formula & theory & remark & refractive index (1550 nm) \\
\hline
amorphous Ge23Sb21S30Te26 & r2SCAN with HSE06's shift & a learned potential made the glass & 3.761 \\
amorphous Se45Sb29Te15Ge11 & r2SCAN with HSE06's shift & a learned potential made the glass & 3.398 \\
amorphous Ge50Se31As13Sn6 & r2SCAN with HSE06's shift & a learned potential made the glass & 4.299 \\
amorphous Sb5Se50S45 & r2SCAN with HSE06's shift & a learned potential made the glass & 2.467 \\
amorphous S49Ge30Sb21 & r2SCAN with HSE06's shift & a learned potential made the glass & 3.148 \\
amorphous Ge17Se55Te28 & r2SCAN with HSE06's shift & a learned potential made the glass & 3.005 \\
amorphous Se45Ge26Te22Ag7 & r2SCAN with HSE06's shift & a learned potential made the glass & 3.273 \\
amorphous Te50Se44As6 & r2SCAN with HSE06's shift & a learned potential made the glass & 4.146 \\